First-principles data

| Formula | Space group | Case | Theory | D(E) averaged from about 0.2 eV below to about 0.2 eV above EF [states/eV per atom] |
|---|---|---|---|---|
| NbNiGe | P6_3mc, #186 | - | HSE06 hybrid DFT | 0.204 |
| Li5Ni | P-62m | on the lattice of Li5Pd | DFT-LDA | 0.386 |